First-principles data

## pristine β-Si<sub>3</sub>N<sub>4</sub>(0001), reacted HBr (split into Br (on Si) and H (on N)), adsorption density 0.67 nm⁻²
r2SCAN on r2SCAN+rVV10 geometries results
remark: the surface is metastable, as it has a lower form; other products may be lower
ΔE<sub>vac</sub> (adsorbate-covered minus adsorbate-free surface): -0.03 eV